HSE06 predicts that the (110) surface of Hf$_2$MnIr (#123) (4.5 Å film) (remark: doubtful: it includes the strain energy of another functional's geometry) has a surface energy of 1.5 J m⁻².
HSE06 gives the (100) surface of BaGaAlTe4 (P4/nbm) (16.8 Å film) a surface energy of 0.2 J m⁻².
r2SCAN+SOC predicts that the (100) surface of InGaSb2 (Pmn21) (11.1 Å film) (remark: doubtful: it includes the strain energy of another functional's geometry) has a surface energy of 0.5 J m⁻².
r2SCAN+rVV10 gives the (010) surface of Ge$_3$O$_4$ (#55) (12.5 Å film) a surface energy of 0.6 J m⁻².
PBEsol predicts that the (11$\bar{2}$0) surface of Cu$_4$Al$_3$ (#160) (6.8 Å film) has a surface energy of 1.3 J m⁻².
HISS gives the (100) surface of ordered PbS$_{0.2}$Se$_{0.4}$Te$_{0.4}$ (#107) (9.3 Å film) (remark: doubtful: it includes the strain energy of another functional's geometry) a surface energy of 0.2 J m⁻².
mBEEF gives the (110) surface of PdNi$_3$ (#123) (7.3 Å film) (remark: doubtful: it includes the strain energy of another functional's geometry) a surface energy of 1.8 J m⁻².
r2SCAN+SOC gives the (10$\bar{1}$0) surface of BaHfS$_3$ (#167) (4.1 Å film) (remark: doubtful: it includes the strain energy of another functional's geometry) a surface energy of 0.4 J m⁻².